DFT results

r2SCAN+rVV10 on rescaled PBEsol geometries gives the ledge along [-111] on the (211)-oriented surface of W [Im-3m] (not reconstructed, height of one monolayer) (remark: not checked against measurements; not converged with the slab's thickness or the k-mesh; not resolved from the numerical error) a step-step repulsion coefficient A (in an energy per length of A/w² for terraces of width w) of -566 meV Å.